1. cubic Cs2KLaCl6 [Fm-3m, cubic]: TPSS mean atomic volume 40 A^3/atom
2. tetragonal CaZnGe [P4/nmm, tetragonal]: DFT-r2SCAN density 4.704 g/cm^3, mean distance to the closest neighbouring atom 2.786 Å, a-axis length 4.248 Å, c 6.969 Å, average distance from the Ge site to its 4 nearest neighbors 2.639 Å
3. hexagonal Mg4IrPtIn2 [P-6m2, hexagonal]: PET-OMat-S (machine-learned potential) single-crystal elastic constant C44 25.72 GPa, polycrystalline Poisson's ratio ν (Hill average) 0.349, polycrystalline longitudinal sound velocity 4.016 km/s, aggregate shear-wave velocity VS 1.936 km/s, ΘD (elastic) 239.6 K
4. monoclinic In4AlGaN6 [Pm, monoclinic]: GFN1-xTB (tight binding) B0 83 GPa
5. monoclinic MgAgSe2O6 [C2/m, monoclinic], uniaxial [100] strain of -1.2%: DFT-r2SCAN d_max from Mg to its first coordination shell 2.156 Å, mean strain normal to the load axis 0.251 %
6. tetragonal Ti6IrPd [I4/mmm, tetragonal]: DFT-PBEsol (remark: without LO-TO splitting) highest-frequency Γ mode without LO–TO splitting 286 cm-1
7. monoclinic Zn4Mg2Se4TeS [Cm, monoclinic]: r2SCANh computed VBM–CBM gap 1.9 eV
8. orthorhombic Ti3PtN [Pmmm, orthorhombic]: r2SCAN+SOC mean density of states in a window of roughly ±0.2 eV centred on EF 0.760 states/eV per atom
9. spinel CdIn2O4: DFT (LDA) ΔEf -1.6 eV/atom
10. monoclinic Al5P4Sb [Cm, monoclinic]: MACE-MPA-0 (machine-learned potential) ΔEf -0.5 eV/atom
11. cubic VPt [Pm-3m, cubic], same cell size and shape as VRu: DFT-r2SCAN mean distance to the closest neighbouring atom 2.586 Å, average distance from the Pt site to its 8 nearest neighbors 2.586 Å
12. chalcopyrite CuAlSe2, ε_biax = +2% in the (100) plane: DFT-PBEsol wavenumber of the lowest-lying optical phonon at the Brillouin zone centre (negative if imaginary) 63.16 cm-1
13. rhombohedral RbMgP3O6 [R3, rhombohedral]: DFT-PBEsol directional harmonic mean hole mass ⟨1/mh*⟩⁻¹ 1.766 m0, Voigt–Reuss–Hill shear modulus 21.79 GPa, E_VRH 53.17 GPa, single-crystal elastic constant C11 45.35 GPa, single-crystal elastic constant C12 12.86 GPa
14. monoclinic Zr2PS2 [C2/m, monoclinic]: HSE03+SOC mean density of states in a window of roughly ±0.4 eV centred on EF 0.292 states/eV per atom
15. monoclinic Sr3PN [Cm, monoclinic]: DFT-HSE06 average bond length from N to its 4 closest atoms 2.635 Å, average bond length from P to its 4 closest atoms 2.950 Å
16. tetragonal TaNiAl2 [P4/mmm, tetragonal]: rev-vdW-DF2 ΔEf -0.5 eV/atom
17. tetragonal Mg6AuAg [I4/mmm, tetragonal]: BLYP ΔEf -0.3 eV/atom
18. orthorhombic ReCrB2 [Amm2, orthorhombic]: DFT-PBEsol (remark: without LO-TO splitting) highest-frequency Γ mode without LO–TO splitting 767 cm-1
19. orthorhombic Sc2SSe2 [Immm, orthorhombic], ε_biax = +3% in the (001) plane: DFT-r2SCAN mean atomic volume 24 A^3/atom
20. tetragonal WGaAl2 [I4/mmm, tetragonal]: DFT-HSE06 wavenumber of the lowest-lying optical phonon at the Brillouin zone centre (negative if imaginary) 137.5 cm-1
21. SnPtS2Se2 [C2/m]: HSE06+D3(BJ) (remark: without LO-TO splitting) highest-frequency Γ mode without LO–TO splitting 342 cm-1
22. orthorhombic Zr2AuGa [Pmm2, orthorhombic]: r2SCAN+rVV10 mean density of states in a window of roughly ±0.2 eV centred on EF 0.632 states/eV per atom, mean Fermi velocity ⟨vF⟩ 3.525 10⁵ m/s
23. Na2Ca2AsP [P-4m2]: DFT-PBEsol mean atomic volume 26 A^3/atom
24. orthorhombic HfTa2NbC4 [Pmm2, orthorhombic]: DFT-HSE06 mean density of states in a window of roughly ±0.2 eV centred on EF 0.267 states/eV per atom